DFT results

r2SCAN predicts that CeNH in F-43m has a crystal density of 6.46 g/cm³ and an E_coh of 4.90 eV per atom.